Simulation summary

amorphous oxide with a metal composition of In:Ga:Zn = 1:2:1, O atom (bonded to 1 In, 1 Ga and 2 Zn; 3.92 Å from the defect) at interstitial H (charge -1; as H on metal; nearest metals Ga at 1.6 Å, Ga at 1.8 Å, Ga at 2.8 Å, In at 3.0 Å and Ga at 3.2 Å) by r2SCAN (remark: such values missed their lab check; a learned potential made the glass; usually not the lowest form at this charge) -> ¹⁷O quadrupolar coupling constant C_Q -2.57 MHz, asymmetry ηQ of the quadrupole coupling tensor 0.52
amorphous oxide with a metal composition of In:Ga:Zn = 1:1:2, O atom (bonded to 3 In; 2.72 Å from the defect) at interstitial H (charge -1; as H on metal; nearest metals Zn at 1.7 Å, Zn at 1.8 Å, Zn at 2.8 Å, Zn at 3.0 Å and In at 3.0 Å) by LAK on r2SCAN geometries (remark: such values missed their lab check; a learned potential made the glass; usually not the lowest form at this charge) -> ¹⁷O quadrupolar coupling constant C_Q 4.62 MHz
amorphous In-Zn oxide (In:Zn = 1:2), O atom (bonded to 2 In and 2 Zn at 1.93 to 2.35 Å), defect-free, quenched sample 4 by r2SCAN with semicore states (remark: such values missed their lab check; a learned potential made the glass) -> ¹⁷O quadrupolar coupling constant C_Q 1.93 MHz
amorphous Ga-Zn-O with Ga:Zn = 1:5, O atom (bonded to 4 Zn; 2.70 Å from the defect) at an O vacancy holding one H (charge -1; as H on metal; the missing O was bonded to 4 Zn; nearest metals Zn at 1.6 Å, Zn at 1.8 Å, Zn at 1.8 Å, Zn at 2.5 Å and Zn at 3.4 Å) by r2SCAN (remark: such values missed their lab check; a learned potential made the glass; metals trap two of the electrons, and in HSE06 such forms are almost never as stable as charge +1) -> ¹⁷O quadrupolar coupling constant C_Q 1.76 MHz, asymmetry ηQ of the quadrupole coupling tensor 0.75
amorphous In-Zn-O with In:Zn = 5:1, O atom (neighbours In at 2.17 Å (which has 5 O), In at 2.20 Å (5 O), In at 2.29 Å (5 O), In at 2.45 Å (5 O); 2.4 Å from the defect) at an O vacancy (charge +2; the missing O was bonded to 3 In; nearest metals In at 2.5 Å, In at 2.6 Å, In at 2.6 Å, In at 3.4 Å and In at 3.4 Å) by HSE06 on r2SCAN geometries (remark: such values missed their lab check; a learned potential made the glass) -> ¹⁷O quadrupolar coupling constant C_Q 2.76 MHz, asymmetry ηQ of the quadrupole coupling tensor 0.59
amorphous Ga-Zn-O with Ga:Zn = 1:2, O atom (bonded to 1 Ga and 3 Zn; 2.91 Å from the defect) at interstitial H (charge -1; as a hydroxyl; nearest metals Zn at 2.2 Å, Zn at 2.4 Å, Zn at 2.5 Å, Zn at 2.6 Å and Zn at 2.7 Å) by HSE06 on r2SCAN geometries (remark: such values missed their lab check; a learned potential made the glass; metals trap two of the electrons, and in HSE06 such forms are almost never as stable as charge +1; includes a lasting rearrangement of the glass) -> ¹⁷O quadrupolar coupling constant C_Q -2.80 MHz
amorphous Ga-Zn-O with Ga:Zn = 2:1, O atom (bonded to 3 Ga; 2.73 Å from the defect) at an O vacancy holding one H (charge +1; as H on metal; the missing O was bonded to 3 Ga; nearest metals Ga at 1.7 Å, Ga at 2.1 Å, Ga at 3.0 Å, Ga at 3.0 Å and Zn at 3.1 Å) by LAK on r2SCAN geometries (remark: such values missed their lab check; a learned potential made the glass) -> ¹⁷O quadrupolar coupling constant C_Q 5.44 MHz
amorphous oxide with a metal composition of In:Ga:Zn = 3:2:1, O atom (bonded to 1 In and 2 Ga; to 2 In and 2 Ga without the defect; 2.40 Å from the defect) at an O vacancy (charge +2; the missing O was bonded to 3 In and 1 Ga; nearest metals In at 2.3 Å, In at 2.4 Å, Ga at 2.4 Å, In at 2.5 Å and Ga at 3.7 Å) by r2SCAN (remark: such values missed their lab check; a learned potential made the glass) -> ¹⁷O quadrupolar coupling constant C_Q 3.78 MHz, asymmetry ηQ of the quadrupole coupling tensor 0.78
amorphous oxide with a metal composition of In:Ga:Zn = 1:4:1, O atom (bonded to 3 Ga at 1.86 to 2.05 Å), quenched, defect-free, sample ID 8 by LAK on r2SCAN geometries (remark: such values missed their lab check; a learned potential made the glass) -> ¹⁷O quadrupolar coupling constant C_Q 4.85 MHz
amorphous In-Zn-O with In:Zn = 1:5, O atom (bonded to 1 In and 2 Zn at 1.90 to 2.15 Å), quenched, defect-free, sample ID 6 by LAK on r2SCAN geometries (remark: such values missed their lab check; a learned potential made the glass) -> ¹⁷O quadrupolar coupling constant C_Q 4.16 MHz
amorphous In-Zn-O with In:Zn = 2:1, O atom (bonded to 3 In and 1 Zn; 3.90 Å from the defect) at interstitial H (charge +1; as a hydroxyl; nearest metals In at 2.7 Å, In at 2.8 Å, Zn at 2.8 Å, In at 2.9 Å and In at 3.1 Å) by r2SCAN (remark: such values missed their lab check; a learned potential made the glass; the sign means little, as η is near 1) -> ¹⁷O quadrupolar coupling constant C_Q -1.50 MHz, asymmetry ηQ of the quadrupole coupling tensor 0.91
amorphous In-Ga-O with In:Ga = 2:1, O atom (bonded to 3 In and 1 Ga; 2.55 Å from the defect) at interstitial H (charge +1; as a hydroxyl; nearest metals In at 2.5 Å, In at 2.5 Å, In at 2.8 Å, In at 3.0 Å and In at 3.1 Å) by LAK on r2SCAN geometries (remark: such values missed their lab check; a learned potential made the glass) -> ¹⁷O quadrupolar coupling constant C_Q 3.08 MHz
amorphous oxide with a metal composition of In:Ga:Zn = 2:3:1, O atom (bonded to 1 In, 2 Ga and 1 Zn at 1.88 to 2.61 Å), quenched, defect-free, sample ID 7 by r2SCAN with semicore states (remark: such values missed their lab check; a learned potential made the glass) -> ¹⁷O quadrupolar coupling constant C_Q -4.42 MHz
amorphous oxide with a metal composition of In:Ga:Zn = 4:1:1, O atom (bonded to 2 In and 1 Ga; 3.92 Å from the defect) at an O vacancy (charge 0; the missing O was bonded to 4 In; nearest metals In at 1.8 Å, In at 2.0 Å, In at 2.4 Å, In at 2.7 Å and In at 3.6 Å) by LAK on r2SCAN geometries (remark: such values missed their lab check; a learned potential made the glass; it may ionize in a larger cell) -> ¹⁷O quadrupolar coupling constant C_Q 3.49 MHz
amorphous oxide with a metal composition of In:Ga:Zn = 3:1:1, O atom (bonded to 2 In, 1 Ga and 1 Zn; 3.47 Å from the defect) at an O vacancy holding two H (charge +2; as one H on metal and a hydroxyl; the missing O was bonded to 4 In; nearest metals In at 2.1 Å, In at 2.5 Å, In at 2.6 Å, In at 3.1 Å and In at 3.7 Å) by r2SCAN (remark: such values missed their lab check; a learned potential made the glass) -> ¹⁷O quadrupolar coupling constant C_Q 2.45 MHz, asymmetry ηQ of the quadrupole coupling tensor 0.54
amorphous oxide with a metal composition of In:Ga:Zn = 1:3:2, O atom (bonded to 1 Ga and 3 Zn; 2.91 Å from the defect) at an O vacancy holding two H (charge 0; as two H on metals; the missing O was bonded to 1 Ga and 3 Zn; nearest metals Zn at 1.7 Å, Zn at 2.0 Å, Ga at 2.3 Å, Zn at 2.9 Å and Ga at 3.2 Å) by r2SCAN (remark: such values missed their lab check; a learned potential made the glass; the sign means little, as η is near 1) -> ¹⁷O quadrupolar coupling constant C_Q 2.79 MHz, asymmetry ηQ of the quadrupole coupling tensor 0.97